When holes in elpasolite Cs2KScCl6 (space group Fm-3m) is calculated with r2SCAN+SOC, the thermoelectric power at 600 K and a carrier density of 1e+18 cm⁻³ is 798 uV/K, the thermoelectric power at 600 K and a carrier density of 1e+19 cm⁻³ is 599 uV/K, the thermoelectric power at 600 K and a carrier density of 1e+20 cm⁻³ is 401 uV/K and the thermoelectric power at 600 K and a carrier density of 1e+21 cm⁻³ is 202 uV/K.

When holes in monoclinic lanthanum dititanate is calculated with HSE06+SOC (remark: The holes are so heavy that they may hop rather than move in bands, which the calculation assumes), the thermoelectric power at 600 K and a carrier density of 1e+18 cm⁻³ is 770 uV/K, the thermoelectric power at 600 K and a carrier density of 1e+19 cm⁻³ is 572 uV/K, the thermoelectric power at 600 K and a carrier density of 1e+20 cm⁻³ is 374 uV/K and the thermoelectric power at 600 K and a carrier density of 1e+21 cm⁻³ is 181 uV/K.

We ran r2SCAN+SOC on holes in Sr6TiO8 (space group Fm-3m) and found that its thermoelectric power at 600 K and a carrier density of 1e+18 cm⁻³ is 804 uV/K, its thermoelectric power at 600 K and a carrier density of 1e+19 cm⁻³ is 605 uV/K, its thermoelectric power at 600 K and a carrier density of 1e+20 cm⁻³ is 407 uV/K and its thermoelectric power at 600 K and a carrier density of 1e+21 cm⁻³ is 212 uV/K.

We ran HSE06+SOC on electrons in the conduction band of KNaTeO3·3H2O (space group P31c) and found that its thermoelectric power at 600 K and a carrier density of 1e+18 cm⁻³ is -710 uV/K, its thermoelectric power at 600 K and a carrier density of 1e+19 cm⁻³ is -511 uV/K, its thermoelectric power at 600 K and a carrier density of 1e+20 cm⁻³ is -314 uV/K and its thermoelectric power at 600 K and a carrier density of 1e+21 cm⁻³ is -120 uV/K.

When CB electrons in monoclinic Ag2 Ge1 Hg1 S3 Se1 (space group Cm, no. 8) is calculated with r2SCAN+SOC (remark: The undoped crystal's own electrons and holes change the coefficient by 10 μV/K or more up to 10¹⁸ per cm³ at 600 K and up to 10¹⁹ at 900 K, and the second set's often at heavier doping and lower temperature too. Those values hang on the gap, and on giving electrons and holes the same relaxation time. r2SCAN usually makes a gap too narrow. HSE06 gives these bands a gap of 1.04 eV), the thermoelectric power at 600 K and a carrier density of 1e+18 cm⁻³ is -271 uV/K, the thermoelectric power at 600 K and a carrier density of 1e+19 cm⁻³ is -140 uV/K and the thermoelectric power at 600 K and a carrier density of 1e+20 cm⁻³ is -51 uV/K.

We ran r2SCAN+SOC on holes in monoclinic As2 Ba2 Ge1 (space group P2<sub>1</sub>/c, no. 14) (remark: The undoped crystal's own electrons and holes change the coefficient by 10 μV/K or more up to 10¹⁸ per cm³ at 600 K and up to 10¹⁹ at 900 K, and the second set's often at heavier doping and lower temperature too. Those values, of which some even have their sign reversed, hang on the gap, and on giving electrons and holes the same relaxation time. r2SCAN usually makes a gap too narrow. HSE06 gives these bands a gap of 0.91 eV) and found that its thermoelectric power at 600 K and a carrier density of 1e+18 cm⁻³ is 529 uV/K, its thermoelectric power at 600 K and a carrier density of 1e+19 cm⁻³ is 404 uV/K, its thermoelectric power at 600 K and a carrier density of 1e+20 cm⁻³ is 222 uV/K and its thermoelectric power at 600 K and a carrier density of 1e+21 cm⁻³ is 90 uV/K.

We ran HSE06+SOC on CB electrons in orthorhombic N8 Si6 Sr1 (space group Imm2, no. 44) and found that its thermoelectric power at 600 K and a carrier density of 1e+18 cm⁻³ is -639 uV/K, its thermoelectric power at 600 K and a carrier density of 1e+19 cm⁻³ is -441 uV/K, its thermoelectric power at 600 K and a carrier density of 1e+20 cm⁻³ is -245 uV/K and its thermoelectric power at 600 K and a carrier density of 1e+21 cm⁻³ is -78 uV/K.

We ran HSE06+SOC on holes in GaRhF6 (space group R-3) (remark: The holes are so heavy that they may hop rather than move in bands, which the calculation assumes) and found that its thermoelectric power at 600 K and a carrier density of 1e+18 cm⁻³ is 859 uV/K, its thermoelectric power at 600 K and a carrier density of 1e+19 cm⁻³ is 660 uV/K, its thermoelectric power at 600 K and a carrier density of 1e+20 cm⁻³ is 462 uV/K and its thermoelectric power at 600 K and a carrier density of 1e+21 cm⁻³ is 260 uV/K.

When holes in monoclinic Al3 As1 Te3 (space group Cm, no. 8) is calculated with HSE06+SOC, the thermoelectric power at 600 K and a carrier density of 1e+18 cm⁻³ is 623 uV/K, the thermoelectric power at 600 K and a carrier density of 1e+19 cm⁻³ is 425 uV/K, the thermoelectric power at 600 K and a carrier density of 1e+20 cm⁻³ is 230 uV/K and the thermoelectric power at 600 K and a carrier density of 1e+21 cm⁻³ is 55 uV/K.

When holes in CaNb2O3(PO4)2 (space group C2/c) is calculated with HSE06+SOC, the thermoelectric power at 600 K and a carrier density of 1e+18 cm⁻³ is 739 uV/K, the thermoelectric power at 600 K and a carrier density of 1e+19 cm⁻³ is 541 uV/K, the thermoelectric power at 600 K and a carrier density of 1e+20 cm⁻³ is 344 uV/K and the thermoelectric power at 600 K and a carrier density of 1e+21 cm⁻³ is 158 uV/K.

When electrons in RbAuF6 (space group R-3) is calculated with HSE06+SOC (remark: The electrons are so heavy that they may hop rather than move in bands, which the calculation assumes), the thermoelectric power at 600 K and a carrier density of 1e+18 cm⁻³ is -871 uV/K, the thermoelectric power at 600 K and a carrier density of 1e+19 cm⁻³ is -672 uV/K, the thermoelectric power at 600 K and a carrier density of 1e+20 cm⁻³ is -474 uV/K and the thermoelectric power at 600 K and a carrier density of 1e+21 cm⁻³ is -274 uV/K.

We ran r2SCAN+SOC on holes in rhombohedral AgInS<sub>2</sub> (silver indium sulfide) (space group R-3m, no. 166) (remark: The undoped crystal's own electrons and holes change the coefficient by 10 μV/K or more up to 10¹⁹ per cm³ at 600 K and up to 10²⁰ at 900 K, and the second set's often at heavier doping and lower temperature too. Those values, of which some even have their sign reversed, hang on the gap, and on giving electrons and holes the same relaxation time. r2SCAN usually makes a gap too narrow. HSE06 gives these bands a gap of 0.90 eV) and found that its thermoelectric power at 600 K and a carrier density of 1e+18 cm⁻³ is 29 uV/K, its thermoelectric power at 600 K and a carrier density of 1e+19 cm⁻³ is 339 uV/K, its thermoelectric power at 600 K and a carrier density of 1e+20 cm⁻³ is 349 uV/K and its thermoelectric power at 600 K and a carrier density of 1e+21 cm⁻³ is 160 uV/K.

We ran HSE06+SOC on holes in delafossite YCuO2 (space group R-3m) and found that its thermoelectric power at 600 K and a carrier density of 1e+18 cm⁻³ is 829 uV/K, its thermoelectric power at 600 K and a carrier density of 1e+19 cm⁻³ is 631 uV/K, its thermoelectric power at 600 K and a carrier density of 1e+20 cm⁻³ is 433 uV/K and its thermoelectric power at 600 K and a carrier density of 1e+21 cm⁻³ is 237 uV/K.

When holes in hexagonal AlVO<sub>4</sub> (aluminum vanadate) (space group P6<sub>3</sub>mc, no. 186) is calculated with r2SCAN+SOC, the thermoelectric power at 600 K and a carrier density of 1e+18 cm⁻³ is 828 uV/K, the thermoelectric power at 600 K and a carrier density of 1e+19 cm⁻³ is 630 uV/K, the thermoelectric power at 600 K and a carrier density of 1e+20 cm⁻³ is 432 uV/K and the thermoelectric power at 600 K and a carrier density of 1e+21 cm⁻³ is 234 uV/K.

We ran r2SCAN+SOC on CB electrons in rhombohedral lanthanum gallate and found that its thermoelectric power at 600 K and a carrier density of 1e+18 cm⁻³ is -492 uV/K, its thermoelectric power at 600 K and a carrier density of 1e+19 cm⁻³ is -296 uV/K, its thermoelectric power at 600 K and a carrier density of 1e+20 cm⁻³ is -123 uV/K and its thermoelectric power at 600 K and a carrier density of 1e+21 cm⁻³ is -41 uV/K.

When holes in BaZn3V2O8(OH)2 (space group R-3m) is calculated with r2SCAN+SOC, the thermoelectric power at 600 K and a carrier density of 1e+18 cm⁻³ is 769 uV/K, the thermoelectric power at 600 K and a carrier density of 1e+19 cm⁻³ is 571 uV/K, the thermoelectric power at 600 K and a carrier density of 1e+20 cm⁻³ is 373 uV/K and the thermoelectric power at 600 K and a carrier density of 1e+21 cm⁻³ is 178 uV/K.

We ran r2SCAN+SOC on CB electrons in monoclinic molybdenum ditelluride (remark: The undoped crystal's own electrons and holes change the coefficient by 10 μV/K or more up to 10²⁰ per cm³ at 300 K, up to 10²¹ at 600 K and up to 10²¹ at 900 K, and the second set's often at heavier doping and lower temperature too. Those values hang on the overlap, and on giving electrons and holes the same relaxation time. r2SCAN can close a real gap. HSE06 gives these bands no gap) and found that its thermoelectric power at 600 K and a carrier density of 1e+18 cm⁻³ is -13 uV/K, its thermoelectric power at 600 K and a carrier density of 1e+19 cm⁻³ is -14 uV/K, its thermoelectric power at 600 K and a carrier density of 1e+20 cm⁻³ is -27 uV/K and its thermoelectric power at 600 K and a carrier density of 1e+21 cm⁻³ is -65 uV/K.

We ran HSE06 hybrid DFT on holes in monoclinic BaTi<sub>5</sub>O<sub>11</sub> (barium pentatitanate) (space group P2<sub>1</sub>/c, no. 14) and found that its thermoelectric power at 600 K and a carrier density of 1e+18 cm⁻³ is 728 uV/K, its thermoelectric power at 600 K and a carrier density of 1e+19 cm⁻³ is 530 uV/K, its thermoelectric power at 600 K and a carrier density of 1e+20 cm⁻³ is 333 uV/K and its thermoelectric power at 600 K and a carrier density of 1e+21 cm⁻³ is 144 uV/K.

We ran r2SCAN+SOC on CB electrons in monoclinic Au1 Sc1 Sr1 Te3 (space group P2<sub>1</sub>/m, no. 11) (remark: The undoped crystal's own electrons and holes change the coefficient by 10 μV/K or more up to 10¹⁸ per cm³ at 300 K, up to 10¹⁹ at 600 K and up to 10¹⁹ at 900 K, and the second set's often at heavier doping and lower temperature too. Those values, of which some even have their sign reversed, hang on the gap, and on giving electrons and holes the same relaxation time. r2SCAN usually makes a gap too narrow. HSE06 gives these bands a gap of 0.57 eV) and found that its thermoelectric power at 600 K and a carrier density of 1e+18 cm⁻³ is -15 uV/K, its thermoelectric power at 600 K and a carrier density of 1e+19 cm⁻³ is -247 uV/K, its thermoelectric power at 600 K and a carrier density of 1e+20 cm⁻³ is -140 uV/K and its thermoelectric power at 600 K and a carrier density of 1e+21 cm⁻³ is -37 uV/K.

We ran HSE06+SOC on holes in Zr3N4 (space group Pnma) and found that its thermoelectric power at 600 K and a carrier density of 1e+18 cm⁻³ is 572 uV/K, its thermoelectric power at 600 K and a carrier density of 1e+19 cm⁻³ is 376 uV/K, its thermoelectric power at 600 K and a carrier density of 1e+20 cm⁻³ is 194 uV/K and its thermoelectric power at 600 K and a carrier density of 1e+21 cm⁻³ is 76 uV/K.

When electrons in HfNI (space group R-3m) is calculated with r2SCAN+SOC (remark: The undoped crystal's own electrons and holes change the coefficient by 10 μV/K or more up to 10¹⁹ per cm³ at 900 K, and the second set's often at heavier doping and lower temperature too. Those values hang on the gap, and on giving electrons and holes the same relaxation time. r2SCAN usually makes a gap too narrow. HSE06 gives these bands a gap of 1.32 eV), the thermoelectric power at 600 K and a carrier density of 1e+18 cm⁻³ is -649 uV/K, the thermoelectric power at 600 K and a carrier density of 1e+19 cm⁻³ is -453 uV/K, the thermoelectric power at 600 K and a carrier density of 1e+20 cm⁻³ is -255 uV/K and the thermoelectric power at 600 K and a carrier density of 1e+21 cm⁻³ is -70 uV/K.

We ran HSE06+SOC on CB electrons in rhombohedral Bi1 Ca2 O6 Sb1 (space group R3, no. 146) and found that its thermoelectric power at 600 K and a carrier density of 1e+18 cm⁻³ is -666 uV/K, its thermoelectric power at 600 K and a carrier density of 1e+19 cm⁻³ is -468 uV/K, its thermoelectric power at 600 K and a carrier density of 1e+20 cm⁻³ is -275 uV/K and its thermoelectric power at 600 K and a carrier density of 1e+21 cm⁻³ is -111 uV/K.

When holes in Ni3Ga7 (space group Im-3m) is calculated with r2SCAN+SOC (remark: The undoped crystal's own electrons and holes change the coefficient by 10 μV/K or more up to 10²¹ per cm³ at 300 K, up to 10²¹ at 600 K and up to 10²¹ at 900 K, and the second set's often at heavier doping and lower temperature too. Those values, of which some even have their sign reversed, hang on the overlap, and on giving electrons and holes the same relaxation time. HSE06 gives these bands no gap), the thermoelectric power at 600 K and a carrier density of 1e+18 cm⁻³ is -7 uV/K, the thermoelectric power at 600 K and a carrier density of 1e+19 cm⁻³ is -7 uV/K, the thermoelectric power at 600 K and a carrier density of 1e+20 cm⁻³ is -7 uV/K and the thermoelectric power at 600 K and a carrier density of 1e+21 cm⁻³ is -10 uV/K.

When holes in CdSbS2Br (space group C2/m) is calculated with HSE06+SOC, the thermoelectric power at 600 K and a carrier density of 1e+18 cm⁻³ is 706 uV/K, the thermoelectric power at 600 K and a carrier density of 1e+19 cm⁻³ is 507 uV/K, the thermoelectric power at 600 K and a carrier density of 1e+20 cm⁻³ is 311 uV/K and the thermoelectric power at 600 K and a carrier density of 1e+21 cm⁻³ is 127 uV/K.

We ran HSE06+SOC on holes in orthorhombic S2 Sc2 Te1 (space group Immm, no. 71) and found that its thermoelectric power at 600 K and a carrier density of 1e+18 cm⁻³ is 475 uV/K, its thermoelectric power at 600 K and a carrier density of 1e+19 cm⁻³ is 282 uV/K, its thermoelectric power at 600 K and a carrier density of 1e+20 cm⁻³ is 127 uV/K and its thermoelectric power at 600 K and a carrier density of 1e+21 cm⁻³ is 71 uV/K.

When CB electrons in 2H-silicon carbide is calculated with HSE06+SOC, the thermoelectric power at 600 K and a carrier density of 1e+18 cm⁻³ is -508 uV/K, the thermoelectric power at 600 K and a carrier density of 1e+19 cm⁻³ is -312 uV/K and the thermoelectric power at 600 K and a carrier density of 1e+20 cm⁻³ is -134 uV/K.

We ran HSE06+SOC on CB electrons in triclinic LiYMo<sub>2</sub>O<sub>8</sub> (lithium yttrium molybdate) (space group P-1, no. 2) (remark: The electrons are so heavy that they may hop rather than move in bands, which the calculation assumes) and found that its thermoelectric power at 600 K and a carrier density of 1e+18 cm⁻³ is -820 uV/K, its thermoelectric power at 600 K and a carrier density of 1e+19 cm⁻³ is -622 uV/K, its thermoelectric power at 600 K and a carrier density of 1e+20 cm⁻³ is -424 uV/K and its thermoelectric power at 600 K and a carrier density of 1e+21 cm⁻³ is -225 uV/K.

When holes in monoclinic Cu2 Se2 Si1 Te2 Zn1 (space group C2, no. 5) is calculated with r2SCAN+SOC (remark: The undoped crystal's own electrons and holes change the coefficient by 10 μV/K or more up to 10¹⁸ per cm³ at 600 K and up to 10¹⁹ at 900 K, and the second set's often at heavier doping and lower temperature too. Those values, of which some even have their sign reversed, hang on the gap, and on giving electrons and holes the same relaxation time. r2SCAN usually makes a gap too narrow. HSE06 gives these bands a gap of 1.24 eV), the thermoelectric power at 600 K and a carrier density of 1e+18 cm⁻³ is 590 uV/K, the thermoelectric power at 600 K and a carrier density of 1e+19 cm⁻³ is 406 uV/K, the thermoelectric power at 600 K and a carrier density of 1e+20 cm⁻³ is 228 uV/K and the thermoelectric power at 600 K and a carrier density of 1e+21 cm⁻³ is 106 uV/K.

We ran r2SCAN+SOC on CB electrons in chalcopyrite copper gallium telluride (remark: The undoped crystal's own electrons and holes change the coefficient by 10 μV/K or more up to 10¹⁸ per cm³ at 900 K, and the second set's often at heavier doping and lower temperature too. Those values hang on the gap, and on giving electrons and holes the same relaxation time. r2SCAN usually makes a gap too narrow. HSE06 gives these bands a gap of 1.18 eV) and found that its thermoelectric power at 600 K and a carrier density of 1e+18 cm⁻³ is -472 uV/K, its thermoelectric power at 600 K and a carrier density of 1e+19 cm⁻³ is -302 uV/K, its thermoelectric power at 600 K and a carrier density of 1e+20 cm⁻³ is -176 uV/K and its thermoelectric power at 600 K and a carrier density of 1e+21 cm⁻³ is -78 uV/K.

When CB electrons in benitoite-type KMgP<sub>3</sub>O<sub>9</sub> is calculated with r2SCAN+SOC, the thermoelectric power at 600 K and a carrier density of 1e+18 cm⁻³ is -500 uV/K, the thermoelectric power at 600 K and a carrier density of 1e+19 cm⁻³ is -304 uV/K and the thermoelectric power at 600 K and a carrier density of 1e+20 cm⁻³ is -130 uV/K.

We ran HSE06+SOC on CB electrons in orthorhombic Ca1 Ga4 O8 Sr1 (space group Imm2, no. 44) and found that its thermoelectric power at 600 K and a carrier density of 1e+18 cm⁻³ is -455 uV/K, its thermoelectric power at 600 K and a carrier density of 1e+19 cm⁻³ is -261 uV/K and its thermoelectric power at 600 K and a carrier density of 1e+20 cm⁻³ is -98 uV/K.

When holes in tetragonal Ba1 F8 Mg2 Sr1 (space group I-4, no. 82) is calculated with HSE06+SOC (remark: The holes are so heavy that they may hop rather than move in bands, which the calculation assumes), the thermoelectric power at 600 K and a carrier density of 1e+18 cm⁻³ is 849 uV/K, the thermoelectric power at 600 K and a carrier density of 1e+19 cm⁻³ is 651 uV/K, the thermoelectric power at 600 K and a carrier density of 1e+20 cm⁻³ is 453 uV/K and the thermoelectric power at 600 K and a carrier density of 1e+21 cm⁻³ is 257 uV/K.